Computed values

Nb8Ga (I4/mmm) was studied in r²SCAN, where its formation energy equals -0.09 eV atom⁻¹.
Bi4P2Se3 (P-3m1) was studied in MACE-MPA-0+D3(BJ) (machine-learned potential), where its formation energy equals -0.19 eV atom⁻¹.
Sn5Ge3O8 (I4mm) was studied in DFT-LDA (remark: doubtful: it includes the strain energy of another functional's geometry), where its formation energy equals -1.44 eV atom⁻¹.
NbS2 (Pa-3) was studied in rev-vdW-DF2, where its formation energy equals -0.81 eV atom⁻¹. In experiments on NbS2 (phase not stated), the formation enthalpy is -356 kJ/mol (298.15 K).